An O atom (bonded to 1 In and 3 Zn; 2.96 Å from the defect) at an O vacancy (charge 0; the missing O was bonded to 1 In, 1 Ga and 2 Zn; nearest metals Zn at 1.8 Å, Ga at 1.9 Å, In at 2.0 Å, Zn at 2.5 Å and Zn at 3.7 Å) in a-InGaZnO$_{4}$ cooled at a rate of 270 × 10¹² K/s was studied in DFT-r2SCAN (remark: not checked against measurements; a learned potential made the glass; with the core hole its sign may differ), where its initial-state contribution to the O 1s binding energy shift from the average over O atoms in the defect-free film equals 0.29 eV and its O 1s binding energy shift without final-state effects, relative to the same atom in the absence of the defect equals 0.21 eV.